DFT results

## BaGePdSi₂ (I4mm, tetragonal)
MACE-MPA-0 (machine-learned potential) results
ΔHf: -0.51 eV per atom

## AgCs₃F₄ (Immm, orthorhombic), (100) facet, 8.1 Å thick film
HISS results
remark: doubtful: it includes the strain energy of another functional's geometry
specific surface energy: 0.20 J/m2

## Ag4Sn (I4/m), (101) surface, 3.5 Å film
DFT-PBEsol results
vacuum work function: 4.42 eV

## FeRu₅Sc₆ (Immm, orthorhombic)
DFT-PBEsol results
lattice parameter a: 4.472 Å
b-axis lattice constant: 6.335 Å
unit-cell edge length c: 13.42 Å

## Ca₆Si₅SnSr₆ (P6̄, hexagonal)
PET-MAD-S 1.6 (machine-learned potential) results
bulk modulus B: 37 GPa

## Ge₂Si₄Sn (Imm2, orthorhombic), neutral Vac_Sn (next to 4 Si), relative to the pure elements, supercell of 28 atoms
vdW-DF2 results
remark: doubtful: it includes the strain energy of another functional's geometry
energy of formation: 0.35 eV

## Ta₂W (I4/mmm, tetragonal), (001) facet, 4.9 Å thick film
WC results
remark: doubtful
mean density of states in a window of roughly ±0.2 eV centred on EF: 0.750 states/eV per atom

## palladium(II) selenide (P4₂/m, tetragonal)
DFT-PBEsol results
mean density of states in a window of roughly ±0.4 eV centred on EF: 0.362 states/eV per atom

## C₂Ti₂V (C2/m, monoclinic), (001) facet, 22.1 Å thick film
BEEF-vdW results
theoretical electronic band gap: 0.00 eV

## NaSSbSe (P2/m, monoclinic)
TASK results
conduction-band effective mass: 0.27 m₀

## antiperovskite CNi₃Zn, Si_C, on 1 of 8 sublattice sites
DFT-PBEsol results
mean density of states in a window of roughly ±0.4 eV centred on EF: 0.535 states/eV per atom

## ordered Ga₀.₈Al₀.₂Sb (I4̄m2, tetragonal), (100) facet, 8.7 Å thick film
DFT-HSE06 results
ionization energy: 4.98 eV

## HfN₅NbZr₃ (I4mm, tetragonal), Se_N (next to 4 Hf, 1 Nb and 1 Zr), on 1 of 25 sublattice sites
r2SCAN+D3(BJ)+SOC results
mean density of states in a window of roughly ±0.4 eV centred on EF: 0.328 states/eV per atom

## At₄MgSn (C2/m, monoclinic)
vdW-DF-cx results
direction-averaged hole mass mh (harmonic mean): 0.586 m₀

## CoFe₂Ni₅ (Cmmm, orthorhombic)
optB88-vdW results
magnetic moment: 1.25 μB/atom

## Ba₅BiGe₂ (I4/mcm, tetragonal), neutral Vac_Ge, relative to the pure elements, supercell of 32 atoms
DFT-r2SCAN results
energy of formation: 2.19 eV

## orthorhombic iridium monosilicide, (110) facet, 8.4 Å thick film
DFT-HSE06 results
remark: doubtful: it includes the strain energy of another functional's geometry
specific surface energy: 2.31 J/m2

## CdF₆Os (R3̄, rhombohedral)
DFT-PBEsol results
remark: doubtful: differences from other cells or methods may come from unequal k-meshes, smearings or other settings
highest spin moment of any atom: 1.152 μB

## Li4Mg4BiAs3 (P-43m)
DD-r2SCANH results
theoretical electronic band gap: 1.50 eV

## Au₈Cu₂Mn (C2/m, monoclinic), (110) facet, 7.7 Å thick film
DFT-HSE06 results
mean density of states in a window of roughly ±0.2 eV centred on EF: 0.263 states/eV per atom
spin polarisation in the vicinity of the Fermi level: -3.09 %

## Ti4Rh2Pt2CuAg3Al4 (I-42m)
DFT-HSE06 results
theoretical electronic band gap: 0.00 eV

## RuSi7Ge8 (P-4m2), far pair
DFT-r2SCAN results
closest separation of the Ru atom pair: 5.538 Å

## W2MoS4Te2 (Cm)
HSE06+D3 results
theoretical lowest direct band-gap energy E_dir: 1.930 eV

## MoO₈SiY₂ (C2, monoclinic), neutral Vac_Y (site 1 of 2), supercell of 24 atoms
DFT-r2SCAN results
mean outward NN displacement Δr around the defect: 0.159 Å
largest atomic shift in the host crystal: 0.371 Å

## Cu₄LaP₃ (P4/mmm, tetragonal), As_P (4-fold site), on 1 of 12 sublattice sites
DFT (LDA) results
mean density of states in a window of roughly ±0.4 eV centred on EF: 0.357 states/eV per atom

## Al₃Fe₃Mn₂ (Immm, orthorhombic)
DFT-HSE06 results
theoretical electronic band gap: 0.00 eV

## tetragonal scheelite bismuth vanadate, (101) facet, 4.7 Å thick film
DFT-PBEsol results
ionization energy: 6.64 eV

## ordered PtSe₁.₅S₀.₅ (P2/m, monoclinic)
HSE06+D3 results
theoretical electronic band gap: 0.67 eV

## Hf₂PtRe (Cmmm, orthorhombic)
HSEsol results
mean atomic volume: 17.4 Å³/atom

## Ba3Ag8 (Immm)
DFT-HSE06 results
ΔHf: -0.21 eV per atom

## Ga₃RhSc₃Si₂ (P6̄2m, hexagonal), (101̄0) facet, 5.7 Å thick film
DFT-PBEsol results
mean density of states in a window of roughly ±0.2 eV centred on EF: 0.543 states/eV per atom

## KMgSbCl6 (P312)
PBEsol+D3(BJ) results
remark: doubtful: it relaxed to a cell whose proportions differ from the given one's by over 8%
bulk modulus B: 29 GPa